Computed values

Within DFT-HSE06, interstitial Cu in α-Al2O3 (R-3c) (charge +2, spin 1/2, about Ci symmetry, nucleus: Al with 6 O at 1.81 to 2.07 Å, 2.83 Å from the atom with the most spin, mean of 2 alike) is found to have an aluminum-27 nuclear quadrupole coupling eQV_zz/h of -2.51 MHz, a η_Q of 0.89, a net unpaired spin inside the atomic Voronoi polyhedron of -0.001 electrons and a p-projected spin magnetization within the atom's PAW sphere of -0.001 electrons. Within r²SCAN on HSE06 geometries, O on N's site next to a vacancy of N in wurtzite AlN (P63mc) (charge -1, spin 1/2, about Cs symmetry, nucleus: Al with 2 N at 2.01 to 2.02 Å and 1 Al at 2.61 Å, with the most spin) is found to have an aluminum-27 nuclear quadrupole coupling eQV_zz/h of -5.48 MHz and a net unpaired spin inside the atomic Voronoi polyhedron of 0.234 electrons.